First-principles data

According to DFT-LDA, the (100) Sc₅GaTe₄ surface [No. 87] (d_slab = 9.1 Å) (remark: doubtful) has a WF of 3.42 eV.
According to r2SCAN meta-GGA, the (11-20) surface of MgSc2Au4In [R-3m] (7.0 Å film) has a WF of 4.03 eV.
According to optB88-vdW, the (110) HfNbMn₂ surface [No. 225] (d_slab = 6.5 Å) has a WF of 4.11 eV.
At the HISS level, the (110) CrPd₄ surface [No. 87] (d_slab = 8.6 Å) (remark: not the ground state) shows a WF of 4.88 eV.
According to mBEEF, the (001) surface of Ba2CuO4 [I4/mmm] (12.8 Å film) has a WF of 3.37 eV.
At the rev-vdW-DF2 level, the (001) ZrNi₂Ge₃ surface [No. 139] (d_slab = 11.9 Å) shows a WF of 5.29 eV.
According to DFT (PBEsol), the (111) surface of Mg2Sc6N [Fm-3m] (10.4 Å film) has a WF of 4.02 eV.
At the DFT-LDA level, the (110) La₃Ni₃Ge₂ surface [No. 63] (d_slab = 7.8 Å) shows a WF of 3.12 eV.